DFT results

Compound & Case & Theory & Remark & Quadrupole coupling C_Q of ¹⁷O [MHz] \\
\hline
InGaZnO4 in the amorphous phase & O atom (bonded to 3 In and 1 Zn; 2.37 Å from the defect) at interstitial H (charge +1; as a hydroxyl; nearest metals Ga at 2.4 Å, In at 2.5 Å, In at 2.7 Å, In at 2.9 Å and In at 3.0 Å) & LAK on r2SCAN geometries & such values missed their lab check; a learned potential made the glass & -1.72 \\